Calculated properties

Zr₄AgAu (space group P4/mmm, #123)
functional: r2SCAN
DOS at EF with SOC: 0.47 per eV per atom